Computed values

[HSE06 ΔSCF on r2SCAN geometries] amorphous Ga-Zn-O with Ga:Zn = 5:1, Ga atom (neighbours O at 1.81, 1.85, 1.85 and 1.94 Å; nearest metal Ga at 2.83 Å; 2.6 Å from the defect) at interstitial H (charge +1; as a hydroxyl; nearest metals Ga at 2.5 Å, Ga at 2.6 Å, Ga at 3.1 Å, Ga at 3.4 Å and Ga at 3.5 Å) (remark: not checked against measurements; a learned potential made the glass; without the cell's charged background, about 0.2 eV higher per unit of positive charge): Ga 2p core-level binding energy shift relative to the Ga average in the defect-free film = 0.53 eV
[LAK ΔSCF on r2SCAN geometries] melt-quenched amorphous InGaZnO4 (quench rate 3 K/ps), Ga atom (neighbours O at 1.84, 1.87 and 1.89 Å; H at 1.52 Å; nearest metal Zn at 2.97 Å; 1.52 Å from the defect) at an O vacancy with one H 3.7 Å away (charge -1; as H on metal; the missing O was bonded to 1 In, 1 Ga and 2 Zn; the metals nearest to the vacant site are Ga at 1.2 Å, Ga at 1.7 Å, Ga at 2.8 Å, Zn at 3.0 Å and In at 3.3 Å) (remark: not checked against measurements; a learned potential made the glass; it may ionize in a larger cell; metals trap two of the electrons, and in HSE06 such forms are almost never as stable as charge +1; without the cell's charged background, about 0.2 eV higher per unit of positive charge): Ga 2p core-level binding energy shift relative to the Ga average in the defect-free film = 0.00 eV
[LAK ΔSCF on r2SCAN geometries] amorphous In-Ga-O with In:Ga = 1:5, Ga atom (neighbours O at 1.93, 1.94, 1.98 and 1.99 Å; H at 1.58 Å; nearest metal Ga at 2.85 Å; 1.58 Å from the defect) at interstitial H (charge -1; as H on metal; nearest metals Ga at 1.6 Å, Ga at 2.1 Å, In at 2.9 Å, Ga at 3.0 Å and Ga at 3.0 Å) (remark: not checked against measurements; a learned potential made the glass; usually not the lowest form at this charge; without the cell's charged background, about 0.2 eV higher per unit of positive charge): Ga 2p core-level binding energy shift relative to the Ga average in the defect-free film = -0.58 eV
[r2SCAN ΔSCF] amorphous multicomponent oxide with In, Ga and Zn cations in a mole ratio of 2:3:1, Ga atom (neighbours O at 1.85, 1.86 and 1.87 Å; H at 1.62 Å; nearest metal Ga at 3.05 Å; 1.62 Å from the defect) at an O vacancy holding one H (charge +1; as H on metal; the missing O was bonded to 2 In and 2 Ga; nearest metals Ga at 1.9 Å, Ga at 2.2 Å, In at 2.4 Å, In at 2.4 Å and Zn at 3.5 Å) (remark: not checked against measurements; a learned potential made the glass; without the cell's charged background, about 0.2 eV higher per unit of positive charge): Ga 2p core-level binding energy shift relative to the Ga average in the defect-free film = 0.67 eV
[LAK ΔSCF on r2SCAN geometries] amorphous In-Ga-O with In:Ga = 1:1, Ga atom (neighbours O at 1.81, 1.83, 1.84 and 1.89 Å; nearest metal In at 2.97 Å; 2.3 Å from the defect) at an O vacancy (charge +2; the missing O was bonded to 1 In and 2 Ga; nearest metals Ga at 2.2 Å, Ga at 2.3 Å, In at 2.5 Å, Ga at 2.8 Å and Ga at 3.6 Å) (remark: not checked against measurements; a learned potential made the glass; without the cell's charged background, about 0.2 eV higher per unit of positive charge): Ga 2p core-level binding energy shift relative to the Ga average in the defect-free film = 0.71 eV
[HSE06 ΔSCF on r2SCAN geometries] amorphous multicomponent oxide with In, Ga and Zn cations in a mole ratio of 3:1:1, Ga atom (with a share of the trapped electrons; neighbours O at 1.87, 1.91 and 1.95 Å; nearest metal In at 2.63 Å; 1.64 Å from the defect) at an O vacancy with one H 4.0 Å away (charge -1; as H on metal; the missing O was bonded to 2 In and 2 Zn; the metals nearest to the vacant site are Ga at 1.6 Å, In at 1.6 Å, Zn at 2.1 Å, Ga at 3.2 Å and Zn at 3.4 Å) (remark: not checked against measurements; a learned potential made the glass; it may ionize in a larger cell; metals trap two of the electrons, and in HSE06 such forms are almost never as stable as charge +1; without the cell's charged background, about 0.2 eV higher per unit of positive charge): Ga 2p core-level binding energy shift relative to the Ga average in the defect-free film = -0.41 eV
[HSE06 ΔSCF on r2SCAN geometries] amorphous In-Ga-Zn oxide (In:Ga:Zn = 1:2:1), Ga atom (neighbours O at 1.86, 1.89, 1.98 and 2.07 Å; H at 1.65 Å; nearest metal Zn at 3.01 Å; 1.65 Å from the defect) at an O vacancy with one H 3.3 Å away (charge -1; as H on metal; the missing O was bonded to 2 Ga and 1 Zn; the metals nearest to the vacant site are In at 1.5 Å, Ga at 1.8 Å, Zn at 2.1 Å, In at 3.2 Å and Ga at 3.3 Å) (remark: not checked against measurements; a learned potential made the glass; metals trap two of the electrons, and in HSE06 such forms are almost never as stable as charge +1; without the cell's charged background, about 0.2 eV higher per unit of positive charge): Ga 2p core-level binding energy shift relative to the Ga average in the defect-free film = -0.22 eV
[LAK ΔSCF on r2SCAN geometries] amorphous Ga-Zn oxide (Ga:Zn = 1:2), Ga atom (neighbours O at 1.83, 1.88 and 1.89 Å; H at 1.62 Å; nearest metal Zn at 2.82 Å; 1.62 Å from the defect) at an O vacancy holding one H (charge -1; as H on metal; the missing O was bonded to 1 Ga and 3 Zn; nearest metals Ga at 1.8 Å, Zn at 2.1 Å, Zn at 2.2 Å, Zn at 2.8 Å and Zn at 3.2 Å) (remark: not checked against measurements; a learned potential made the glass; metals trap two of the electrons, and in HSE06 such forms are almost never as stable as charge +1; without the cell's charged background, about 0.2 eV higher per unit of positive charge): Ga 2p core-level binding energy shift relative to the Ga average in the defect-free film = 0.20 eV
[HSE06 ΔSCF on r2SCAN geometries] amorphous Ga-Zn-O with Ga:Zn = 1:1, Ga atom (neighbours O at 1.86, 1.88 and 1.89 Å; H at 1.56 Å; nearest metal Ga at 3.03 Å; 1.56 Å from the defect) at an O vacancy holding one H (charge -1; as H on metal; the missing O was bonded to 2 Ga and 1 Zn; nearest metals Ga at 1.7 Å, Ga at 2.0 Å, Zn at 2.2 Å, Ga at 3.6 Å and Ga at 3.6 Å) (remark: not checked against measurements; a learned potential made the glass; metals trap two of the electrons; without the cell's charged background, about 0.2 eV higher per unit of positive charge): Ga 2p core-level binding energy shift relative to the Ga average in the defect-free film = -0.25 eV
[LAK ΔSCF on r2SCAN geometries] amorphous In-Ga oxide (In:Ga = 1:2), Ga atom (neighbours O at 1.83, 1.96, 2.05 and 2.07 Å; H at 1.68 Å; nearest metal Ga at 2.94 Å; 1.68 Å from the defect) at an O vacancy holding two H (charge 0; as two H on metals; the missing O was bonded to 1 In and 2 Ga; nearest metals Ga at 2.0 Å, Ga at 2.2 Å, In at 2.3 Å, Ga at 2.8 Å and Ga at 3.5 Å) (remark: not checked against measurements; a learned potential made the glass): Ga 2p core-level binding energy shift relative to the Ga average in the defect-free film = -0.06 eV
[LAK ΔSCF on r2SCAN geometries] amorphous Ga-Zn oxide (Ga:Zn = 1:5), Ga atom (neighbours O at 1.84, 1.94, 1.95, 1.99 and 2.11 Å; nearest metal Zn at 2.90 Å), defect-free, quenched sample 3 (remark: not checked against measurements; a learned potential made the glass): Ga 2p core-level binding energy shift relative to the Ga average in the defect-free film = 0.14 eV
[r2SCAN ΔSCF] amorphous Ga-Zn oxide (Ga:Zn = 2:1), Ga atom (neighbours O at 1.83, 1.86, 1.87 and 1.87 Å; nearest metal Ga at 2.91 Å), defect-free, quenched sample 3 (remark: not checked against measurements; a learned potential made the glass): Ga 2p core-level binding energy shift relative to the Ga average in the defect-free film = 0.14 eV
[HSE06 ΔSCF on r2SCAN geometries] zinc-blende GaP (F-43m), O on P's site next to O on P's site, charge +2, atom: Ga with 2 O at 1.98 Å and 2 P at 2.43 Å, 2.0 Å from the defect (remark: such values missed their lab check, which had only other elements; one k-point can split like atoms by about 0.3 eV): E_B(Ga 2p) − E_B(Ga 2p, perfect crystal) = 1.35 eV
[r2SCAN ΔSCF on HSE06 geometries] Al2O3 on GaN(0001), Ga atom (bonded to 1 O at 1.89 Å and 3 N at 1.95 to 1.96 Å; 2.3 Å from the defect's centre; 0.7 Å into the GaN from the interface at the Ga face (0001) of GaN) at interstitial H (charge +1; 2.2 Å into the GaN from the interface at the Ga face (0001) of GaN) in a stack (remark: atoms' shifts narrowly missed their lab check; one small model of the interface; the glass has partly ordered): E_B(Ga 2p) − ⟨E_B⟩(Ga 2p inside defect-free GaN) = 0.82 eV
[HSE06 ΔSCF on r2SCAN geometries] amorphous form of Ga2O3, Ga atom (with a share of the trapped electrons; neighbours O at 1.90, 1.90 and 1.91 Å; nearest metal Ga at 2.41 Å; 1.65 Å from the defect) at an O vacancy holding one H (charge -1; as H on metal; the missing O was bonded to 3 Ga; nearest metals Ga at 1.7 Å, Ga at 1.7 Å, Ga at 2.0 Å, Ga at 3.3 Å and Ga at 3.3 Å) (remark: not checked against measurements; a learned potential made the glass; metals trap two of the electrons; without the cell's charged background, about 0.2 eV higher per unit of positive charge): Ga 2p core-level binding energy shift relative to the Ga average in the defect-free film = -1.09 eV
[PBEsol ΔSCF on HSE06 geometries] a-HfO2 on a-InGaZnO4, Ga atom (bonded to 4 O at 1.79 to 1.92 Å; 2.7 Å from the defect's centre; 6.8 Å into the amorphous InGaZnO4 from the interface) at an O vacancy (charge +2; 6.3 Å into the amorphous InGaZnO4 from the interface) in a stack (remark: atoms' shifts narrowly missed their lab check; one small model of the interface; includes a wider rearrangement of the stack; atoms move off their sites): core-level shift (CLS) of Ga 2p from its mean binding energy inside the pristine (defect-free) amorphous InGaZnO4 = 0.19 eV, Ga 2p initial-state shift with respect to the average binding energy in the interior of the amorphous InGaZnO4 without the defect = 0.27 eV, ΔBE(Ga 2p), final-state component, w.r.t. avg. BE inside defect-free a-InGaZnO4 = -0.08 eV
[PBEsol ΔSCF on r2SCAN geometries] wurtzite gallium(III) nitride (P63mc), Pb substitutional on Ga (PbGa), charge -1, atom: Ga with 4 N at 1.89 to 1.97 Å, 3.3 Å from the defect (remark: such values missed their lab check, which had only other elements): E_B(Ga 2p) − E_B(Ga 2p, perfect crystal) = -0.47 eV
[PBEsol ΔSCF on HSE06 geometries] pseudomorphic Al0.25Ga0.75N/GaN(0001), Ga atom (bonded to 1 H at 1.83 Å and 4 N at 1.97 to 2.03 Å; bonded to the added H; 6.1 Å into the GaN from the interface at the Ga face (0001) of GaN) at interstitial H (charge -1; 5.5 Å into the GaN from the interface at the Ga face (0001) of GaN) in a stack (remark: atoms' shifts narrowly missed their lab check; one small model of the interface; the alloy is an ordered stand-in): E_B(Ga 2p) − ⟨E_B⟩(Ga 2p inside defect-free GaN) = -0.67 eV, initial-state part of ΔE_B(Ga 2p) w.r.t. the mean E_B of interior sites in GaN with the defect absent = -0.65 eV
[r2SCAN ΔSCF on HSE06 geometries] SiO2 on the polar faces of GaN, Ga atom (bonded to 3 N at 1.92 to 1.94 Å and 1 O at 2.01 Å; bonded to the added O; 0.8 Å into the GaN from the interface at the Ga face (0001) of GaN) at a Ga dangling bond (backed by three N) with added OH (charge 0; 0.4 Å into the amorphous SiO2 from the interface at the Ga face (0001) of GaN) in a stack (remark: atoms' shifts narrowly missed their lab check; one small model of the interface): Ga 2p BE shift vs. the same atom without the defect = 1.02 eV